Calculated properties

| crystal | case | theory | remark | result |
|---|---|---|---|---|
| wurtzite Al0.75Sc0.25N with La on 8.33% of the cation sites | (0001) film at -2% biaxial strain, one quasi-random Al32Sc12La4N48 cell, lowest unconstrained path found for polarization reversal in 48 formula units | r2SCAN+rVV10 | not checked against measurements | activation barrier for ferroelectric switching 62.7 meV per formula unit |
| Y–Ga co-doped polar o-phase Hf$_{0.5}$Zr$_{0.5}$O$_{2}$ (Pca2_1) with Y on 3.12% and Ga on 3.12% of cation sites, compensated by vacancies on 1.56% of O sites | fully relaxed, one Hf$_{15}$Zr$_{15}$YGaO$_{63}$ SQS, uniform shift-across (SA) switching path through Pbcm, O passing through the cation planes | PBEsol | not checked against measurements | activation barrier for ferroelectric switching 137.5 meV per formula unit; energy of the switched state referenced to the as-built state, dopants staying on the same sites 4.4 meV per formula unit; ½ΔP on switching, c-axis component 67.6 μC cm⁻² |
| Pca2₁ Hf$_{0.5}$Zr$_{0.5}$O$_{2}$ with 18.8% Ti on the cation sites | zero stress, single Hf$_{13}$Zr$_{13}$Ti$_{6}$O$_{64}$ SQS, lowest-energy unconstrained switching path found, 32 f.u. reversed | PBEsol | not checked against measurements | activation barrier for ferroelectric switching 25.2 meV per formula unit |
| wurtzite GaN with Ca on 16.7% of the cation sites and Hf on 16.7% of the cation sites | stress-free, one quasi-random Ga32Ca8Hf8N48 cell, lowest unconstrained path found for polarization reversal in 48 formula units | HSE06 on r2SCAN+rVV10 geometries | not checked against measurements | activation barrier for ferroelectric switching 62.5 meV per formula unit |
| wurtzite Ga0.75Sc0.25N with Lu on 4.17% of the cation sites | stress-free, one quasi-random Ga34Sc12Lu2N48 cell, uniform polarization reversal through the layered hexagonal structure | PBEsol | not checked against measurements | activation barrier for ferroelectric switching 219.9 meV per formula unit; energy of the switched state referenced to the as-built state, dopants staying on the same sites 3.1 meV per formula unit; ½ΔP on switching, c-axis component 118.4 μC cm⁻² |
| polar orthorhombic (Pca21) Hf0.5Zr0.5O2 with Ca on 9.38% of the cation sites and compensating vacancies on 4.69% of the O sites | stress-free, one quasi-random Zr15Hf14Ca3O61 cell, uniform polarization reversal with oxygen crossing the cation planes, through Pbcm | HSE06 on r2SCAN+rVV10 geometries | not checked against measurements; a more distorted form of the stress-free polar phase is lower | activation barrier for ferroelectric switching 144.6 meV per formula unit |
| wurtzite AlN alloyed with B at 6.25% of the cation sites | zero stress, single Al$_{45}$B$_{3}$N$_{48}$ SQS, lowest-energy unconstrained switching path found, 48 f.u. reversed | HSE06 on r2SCAN+rVV10 geometries | not checked against measurements | activation barrier for ferroelectric switching 82.4 meV per formula unit |
| Pca2₁ Hf$_{0.5}$Zr$_{0.5}$O$_{2}$ with 6.25% Ge on the cation sites | (111) film, 0% biaxial strain, Hf$_{15}$Zr$_{15}$Ge$_{2}$O$_{64}$ SQS cell, homogeneous polarization switching via the tetragonal phase | r2SCAN+rVV10 | not checked against measurements | activation barrier for ferroelectric switching 31.7 meV per formula unit; energy of the switched state referenced to the as-built state, dopants staying on the same sites 9.8 meV per formula unit; ½ΔP on switching, c-axis component 44.8 μC cm⁻²; out-of-plane component of the spontaneous polarization (P$_{s}$) 26.2 μC cm⁻² |
| wurtzite-type GaN with magnesium substituted on 8.33% and niobium on 4.17% of the cation sites | cell relaxed to zero stress, single Ga$_{42}$Mg$_{4}$Nb$_{2}$N$_{48}$ SQS, all units switched together via the layered hexagonal phase | HSE06 on r2SCAN+rVV10 geometries | not checked against measurements | activation barrier for ferroelectric switching 391.6 meV per formula unit |
| Pca2₁ HfO$_{2}$ with 3.12% Pb on cation sites, compensated by vacancies on 1.56% of O sites | unstressed, one Hf$_{31}$PbO$_{63}$ SQS, uniform polarization inversion, polar → tetragonal → reversed polar | r²SCAN | not checked against measurements; the tetragonal structure is no minimum here, so the path may pass by others | activation barrier for ferroelectric switching 83.3 meV per formula unit; energy of the switched state referenced to the as-built state, dopants staying on the same sites 42.0 meV per formula unit; ½ΔP on switching, c-axis component 47.2 μC cm⁻² |
| wurtzite GaN with Be on 12.5% of the cation sites and compensating vacancies on 4.17% of the N sites | stress-free, one quasi-random Ga42Be6N46 cell, uniform polarization reversal through the layered hexagonal structure | HSE06 on r2SCAN+rVV10 geometries | not checked against measurements | activation barrier for ferroelectric switching 450.4 meV per formula unit |
| Pca2₁ Hf$_{0.5}$Zr$_{0.5}$O$_{2}$ with 12.5% Sc on cation sites, compensated by vacancies on 3.12% of O sites | unstressed, one Hf$_{14}$Zr$_{14}$Sc$_{4}$O$_{62}$ SQS, uniform polarization inversion, polar → tetragonal → reversed polar | r²SCAN | not checked against measurements | activation barrier for ferroelectric switching 26.3 meV per formula unit; energy of the switched state referenced to the as-built state, dopants staying on the same sites 6.9 meV per formula unit; ½ΔP on switching, c-axis component 40.6 μC cm⁻² |
| polar orthorhombic (Pca21) Hf0.5Zr0.5O2 with Ti on 6.25% of the cation sites | (111) film at -2% biaxial strain, one quasi-random Hf15Zr15Ti2O64 cell, uniform polarization reversal with the polar and spacer layers swapping roles | PBEsol | not checked against measurements | activation barrier for ferroelectric switching 45.1 meV per formula unit; energy of the switched state referenced to the as-built state, dopants staying on the same sites -0.2 meV per formula unit; ½ΔP on switching, c-axis component 59.3 μC cm⁻² |
| polar orthorhombic (Pca21) ZrO2 with Ba on 3.12% of the cation sites and compensating vacancies on 1.56% of the O sites | (001) film at +2% biaxial strain, one quasi-random Zr31BaO63 cell, uniform polarization reversal with oxygen crossing the cation planes, through Pbcm | r2SCAN+rVV10 | not checked against measurements | activation barrier for ferroelectric switching 135.0 meV per formula unit; energy of the switched state referenced to the as-built state, dopants staying on the same sites 0.0 meV per formula unit; ½ΔP on switching, c-axis component 67.4 μC cm⁻² |
| wurtzite AlN alloyed with Y at 16.7% of the cation sites | (0001)-oriented film at -2% biaxial strain, single Al$_{40}$Y$_{8}$N$_{48}$ special quasirandom structure, lowest unconstrained polarization-switching path found for 48 formula units | PBEsol | not checked against measurements | activation barrier for ferroelectric switching 64.2 meV per formula unit |
| wurtzite AlN alloyed with Sc at 33.3% of the cation sites | (0001)-oriented film at +1% biaxial strain, single Al$_{32}$Sc$_{16}$N$_{48}$ special quasirandom structure, lowest unconstrained polarization-switching path found for 48 formula units | PBEsol | not checked against measurements | activation barrier for ferroelectric switching 52.2 meV per formula unit |